BaEr2NiO5 (Immm) was studied in r2SCAN+U, where its average QTAIM charge of Ba equals 1.55 e, its average QTAIM charge of Er equals 2.14 e, its average QTAIM charge of Ni equals 1.25 e and its average QTAIM charge of O equals -1.42 e. Within r2SCAN, CaIrGaSn (Amm2) is found to have an average QTAIM charge of Ca of 1.39 e, an average QTAIM charge of Ir of -1.62 e, an average QTAIM charge of Ga of 0.17 e and an average QTAIM charge of Sn of 0.06 e. Within r2SCAN, Sr3Ag2Al7 (R-3m) is found to have a CIE 1976 lightness of 82, a CIE 1976 a* coordinate of -1, a CIELAB b* of 2 and a CIE 1976 a,b chroma of 3. CsPTeO5 (P-1) was studied in r2SCAN, where its average QTAIM charge of Cs equals 0.91 e, its average QTAIM charge of P equals 3.85 e, its average QTAIM charge of Te equals 2.47 e and its average QTAIM charge of O equals -1.45 e.